DFT results

MnCu in P4/mmm (on the lattice of MnPd) was studied in HSE06, where its calculated band gap equals 0.00 eV.